Simulation summary

cubic Mo (space group No. 229), Ni_Mo defect
functional: optB86b-vdW on r2SCAN geometries
remark: not checked against measurements
impurity formation energy of Ni with μ_Ni = E_bulk(Ni): 0.78 eV

(111) surface of germanium with every outermost atom terminated by a single hydrogen atom, etch step (*Ge)3GeF + HCl(g) → (*Ge)2GeClF + *GeH (HCl breaking the Ge-Ge back bond), simulation cell of 1.25 nm²
functional: HSE06-D3(BJ)//r2SCAN+rVV10 with a ωB97M-V cluster correction
remark: not checked against measurements
adsorption energy E_ads before reaction (negative = exothermic): -0.31 eV
E(product) − E(separated reactants): 0.17 eV

Hf(OiPr)4 adsorbed on bare Co(0001), undissociated, 0.68 molecules/nm²
functional: r2SCAN+rVV10
remark: this method missed its lab check; counts from the monomer, though the vapour can be largely dimers
adsorption energy (negative if bound): -2.59 eV

amorphous SiO2 with 4.1 OH/nm², band of the antisymmetric Si-O stretch of O bonded to two Si (mixed with the rock of CH3 bonded to N; one mode per cell) at the reacting site after the step O-H* + SiMe3(NMe2) → O-SiMe2(NMe2)* + CH4, in-plane cell area of 1.5 nm²
functional: r2SCAN+rVV10
remark: such values missed their lab check in r2SCAN+rVV10; one small patch, and a learned potential made the glass; noisy force constants; the product may have lower forms
harm. freq.: 1133 1/cm
vibrational wavenumber in the harmonic approximation with hydrogen exchanged for deuterium: 1133 1/cm

amorphous TiO2 with 4.1 OH per nm², reaction O-H* + Ti(NMe2)4 → O-Ti(NMe2)3* + HNMe2 (Ti(NMe2)4 = tetrakis(dimethylamido)titanium), 1.46 nm² cell, gas at 10 Pa
functional: transition-state theory on rev-vdW-DF2//r2SCAN+rVV10
remark: this method missed its lab check on sticking probabilities; an upper limit; no saddle was found; one patch of a glass that a learned potential made
log10(r_net / s⁻¹) per site at 150 °C, competing reactions neglected: 4.2
log10(r_net / s⁻¹) per site at 250 °C, competing reactions neglected: 4.2
log10(r_net / s⁻¹) per site at 350 °C, competing reactions neglected: 4.1
log10(r_net / s⁻¹) per site at 450 °C, competing reactions neglected: 4.1

monoclinic InGaZnO4 (space group No. 10), Va_Zn–Va_Zn, ordered-cation model, ground-state structure for each q
functional: DD-r2SCAN
remark: not checked against measurements
charge-state -1 relaxation volume, Fermi level pinned to the valence band edge: -0.8 Å3
relaxation volume of the defect with charge -1, electron chemical potential at the CBM: -4.5 Å3

Pca21 Y:HfO2 (12.5% Y on the cation sublattice, 3.12% compensating V_O on the O sublattice, dopants filling adjacent (001) cation planes in sequence), stress-free Hf28Y4O62 cell, monodomain, 1 = long axis, 3 = polarization direction with fluorite as the nonpolar reference
functional: DFT-HSE06
remark: not checked against measurements; a more distorted form of the stress-free polar phase is lower
d33: -1.3 pm/V
d31: -2.8 pm/V
d32: -1.2 pm/V
d15: -1.3 pm/V
d24: 5.8 pm/V
d33,f of a substrate-clamped film along the c axis: -2.46 pm/V

HF on the fully Si–H terminated Si(111) surface, undissociated, 0.87 molecules/nm²
functional: r2SCAN+rVV10
sum of the net atomic Bader charges over the adsorbate: -0.04 e
E_vac(after adsorption) − E_vac(before adsorption): 0.32 eV

the bcc W(110) / one sheet of graphene / fcc Cu(111) junction, listed from the bottom up, matched at 7:9:9 surface cells, strained by up to 2.6%, each crystal's close-packed rows turned from the last one's by 6° then 0°, taking the sheet's zigzag rows
functional: r2SCAN+rVV10
remark: an idealized interface
Q_Bader/A of the lower W: 4.0 e/nm²
net Bader charge per area of the graphene: -4.6 e/nm²
net Bader charge per unit area of the upper Cu: 0.7 e/nm²

K + Lu system (two neutral atoms in free space), most stable electronic state found, E = 0 for the dissociated atoms
functional: scalar-relativistic MP2
remark: not checked against measurements
V(r = 2.8 Å): 0.948 eV
V(r = 3 Å): 0.574 eV
V(r = 3.25 Å): 0.258 eV

an adlayer of EtCp on Al/Ir-terminated IrAl(110), 1.79 nm² cell
functional: rev-vdW-DF2
work function at a coverage of 0.6 per nm²: 4.67 eV
adsorbate Bader charge, averaged over the adlayer, at 0.6 adsorbates/nm²: -0.35 e
work function at a coverage of 1.1 per nm²: 4.28 eV
adsorbate Bader charge, averaged over the adlayer, at 1.1 adsorbates/nm²: -0.59 e
work function at a coverage of 1.7 per nm²: 3.98 eV
adsorbate Bader charge, averaged over the adlayer, at 1.7 adsorbates/nm²: -0.43 e

amorphous oxide with a metal composition of In:Ga:Zn = 4:2:3, O atom (bonded to 2 In and 2 Zn; 3.90 Å from the defect) at interstitial H (charge +1; as a hydroxyl; nearest metals Zn at 2.3 Å, Zn at 2.4 Å, Zn at 2.4 Å, In at 2.5 Å and Ga at 3.0 Å)
functional: DFT-r2SCAN
remark: not checked against measurements; a learned potential made the glass; without the cell's charged background, about 0.2 eV higher per unit of positive charge; with the core hole its sign may differ
initial-state O 1s core-level shift (CLS) from the mean O binding energy in the defect-free film: 0.43 eV
defect-induced initial-state shift in the O 1s binding energy of the same atom: 0.18 eV